Simulation summary

r2SCAN+rVV10 gives Al₂MnTe₄ (space group I4̄2m) a volume per atom of 31.2 Å^3/atom.

r2SCAN+U gives TiMo(PO4)3 (space group R3c) a mean Bader effective charge QB of Ti of 2.54 e, a mean Bader effective charge QB of Mo of 2.85 e, a mean Bader effective charge QB of P of 3.92 e and a mean Bader effective charge QB of O of -1.43 e.